{"formula": "orthorhombic Mo2ReTe8V", "sg": "Pmm2", "case": "Br on the Te site (Br_Te) (next to 2 Mo and 1 Re), dopant: Br, 12.5%", "xc": "HSE06", "remark": "doubtful", "net spin moment of the cell [μB]": 0.332, "largest spin moment on one atom [μB]": 1.631}
{"formula": "MgSn4Te5", "sg": "C2/m", "case": "In substituting for Sn (site 2 of 2), 1 in 12", "xc": "PBEsol", "substitution energy [eV]": 0.12}
{"formula": "triclinic Al3Cu3Pt4", "sg": "P1", "case": "neutral Cu vacancy defect (VCu) (next to 2 Al, 4 Cu and 5 Pt), 30-atom simulation cell, with respect to the elemental phases", "xc": "HSE06", "remark": "doubtful: it includes the strain energy of another functional's geometry", "formation energy [eV]": 1.27}
{"formula": "cubic CuInMgPt", "sg": "F-43m", "xc": "HSE06", "density of states within about 0.4 eV of the Fermi level [states/eV per atom]": 0.267}
{"formula": "tetragonal AuC2Cs(110)", "sg": "P4/mmm", "case": "film 13.4 angstroms in thickness", "xc": "HSEsol", "calculated band gap [eV]": 2.69}
{"formula": "MnAgIn2Se4", "sg": "I-42m", "case": "neutral In vacancy, 32-atom cell, from the pure elements", "xc": "r²SCAN+rVV10", "formation energy [eV]": -0.55}
{"formula": "HgMg3Te4", "sg": "Pmm2", "xc": "PET-OMat-S (machine-learned potential)", "volume [Å³ per atom]": 35.1}
{"formula": "tetragonal Al3Au4Sr2Zn", "sg": "P-4m2", "xc": "r²SCAN+SOC", "density of states within about 0.4 eV of the Fermi level [states/eV per atom]": 0.465}
{"formula": "hexagonal MoN2Zn", "sg": "P63mc", "xc": "r²SCAN", "remark": "doubtful: the gap is so narrow that the bands may be crossed or inverted", "calculated band gap [eV]": 0.07}
{"formula": "orthorhombic MoO3Y", "sg": "Pnma", "xc": "HSE12s", "remark": "not the ground state", "magnetic moment [μB per atom]": 0.60}
{"formula": "D019 Ir3W", "case": "In on the Ir site (InIr), sublattice concentration 1/18", "xc": "HSEsol", "density of states within about 0.4 eV of the Fermi level [states/eV per atom]": 0.433}
{"formula": "monoclinic IrO6Sr3", "sg": "C2/m", "xc": "r²SCAN", "remark": "doubtful: two programs disagree under PBEsol", "formation energy [eV per atom]": -2.29}
{"formula": "SnSi4Ge5", "sg": "R3m", "xc": "r²SCAN", "lattice constant a [Å]": 3.998, "lattice constant c [Å]": 49.12}
{"formula": "tetragonal Ir2Pt", "sg": "I4/mmm", "case": "Ni on the Pt site (NiPt), sublattice concentration 1/9", "xc": "PBEsol", "density of states within about 0.4 eV of the Fermi level [states/eV per atom]": 1.200, "spin polarisation near the Fermi level [%]": -0.24, "largest spin moment on one atom [μB]": 0.315}
{"formula": "rhombohedral BaRh2Sb(10-10)", "sg": "R-3m", "case": "film 5.2 angstroms in thickness", "xc": "r²SCAN+rVV10", "work function [eV]": 2.68}
{"formula": "monoclinic AgBa4P", "sg": "P2/m", "xc": "PET-MAD-S 1.6 (machine-learned potential)", "volume [Å³ per atom]": 49.9}
{"formula": "trigonal CsF6HgRb", "sg": "P3m1", "case": "neutral F vacancy defect (VF) (3-fold site), simulation box of 27 atoms", "xc": "r²SCAN", "mean outward shift of the defect site's first shell of neighbours [Å]": -0.030, "largest shift of a host atom [Å]": 0.566}
{"formula": "GaAl5As4Sb2", "sg": "P2", "case": "Mg substituting for Al (site 1 of 3), 1 in 10", "xc": "r²SCAN", "lattice constant a [Å]": 5.830, "lattice constant b [Å]": 5.869, "lattice constant c [Å]": 9.271, "mean distance from the doped site to its 4 nearest neighbours [Å]": 2.639, "change in volume per atom [%]": 1.090}
{"formula": "tetragonal Al4Ni2TiZn", "sg": "I4/mmm", "case": "vanadium on the Ti site, sublattice concentration 1/4", "xc": "r²SCAN", "substitution energy [eV]": 0.53}
{"formula": "Sc2PdGa3", "sg": "P63/mmc", "case": "(10-10) surface, 4.6 Å film", "xc": "PBEsol", "surface energy [J/m²]": 1.36}
{"formula": "Fe4Ir7Ni", "sg": "P-3m1", "case": "Ru substituting for Fe (site 1 of 2), 6.25% Ru", "xc": "PBEsol", "density of states within about 0.4 eV of the Fermi level [states/eV per atom]": 1.151, "spin polarisation near the Fermi level [%]": 6.64, "largest spin moment on one atom [μB]": 2.353}
{"formula": "orthorhombic Pd3W(100)", "sg": "Pmmn", "case": "film 6.8 angstroms in thickness", "xc": "MS-PBEl", "work function [eV]": 4.93}
{"formula": "monoclinic GeSi5V2W", "sg": "C2", "xc": "HSE06", "volume [Å³ per atom]": 13.0}
{"formula": "trigonal Ge2K2O7Pb2(10-10)", "sg": "P-3", "case": "film 10.0 angstroms in thickness", "xc": "LDA", "electron affinity [eV]": 2.56}
{"formula": "NiF3", "sg": "R-3", "case": "(11-20) surface, 4.8 Å film", "xc": "MS0", "remark": "doubtful: it includes the strain energy of another functional's geometry", "surface energy [J/m²]": 0.67}
{"formula": "triclinic Cd7S2Se6Sn", "sg": "P1", "case": "neutral Cd vacancy defect (VCd) (site 5 of 7), simulation box of 32 atoms", "xc": "PBEsol", "density of states within about 0.4 eV of the Fermi level [states/eV per atom]": 0.182}
{"formula": "ScNiF5", "sg": "C2/c", "xc": "r²SCAN-L", "remark": "not the ground state", "largest spin moment on one atom [μB]": 1.737}
{"formula": "orthorhombic BiIn5Mg2(100)", "sg": "Pbam", "case": "film 13.6 angstroms in thickness", "xc": "HSE06", "calculated band gap [eV]": 0.00}
{"formula": "tolovkite (IrSSb)", "case": "(001)-oriented surface, film 15.1 angstroms in thickness", "xc": "HISS", "calculated band gap [eV]": 1.32}
{"formula": "orthorhombic MoSiTi", "sg": "Pnma", "case": "neutral Mo antisite on the Si site (MoSi), 24-atom simulation cell, with respect to the elemental phases", "xc": "HSE06", "remark": "doubtful: it includes the strain energy of another functional's geometry", "formation energy [eV]": 4.29}
{"formula": "trigonal Ag3Al3Cu2", "sg": "P3m1", "case": "neutral Cu vacancy defect (VCu) (next to 3 Ag and 9 Cu), simulation box of 32 atoms", "xc": "r²SCAN", "density of states within about 0.4 eV of the Fermi level [states/eV per atom]": 0.278}
{"formula": "trigonal P2RuSc6", "sg": "P31m", "case": "neutral Sc vacancy defect (VSc) (12-fold site), simulation box of 27 atoms", "xc": "r²SCAN", "density of states within about 0.4 eV of the Fermi level [states/eV per atom]": 0.827}